Calculated properties

Within r2SCAN on HSE06 geometries, Os at the Ga position in wurtzite GaN (space group P63mc) (charge 0, spin 1/2, about Cs symmetry, nucleus: Ga with 4 N at 1.95 to 1.96 Å, 3.21 Å from the atom with the most spin) (remark: the isotropic part lacks core polarization; in a test radical the isotropic part was over 25% off the all-electron value) is found to have a gallium-69 contact hyperfine constant of 79.1 MHz and a dipolar hyperfine coupling T(⁶⁹Ga) (A∥ = A_iso + 2T) of 2.46 MHz.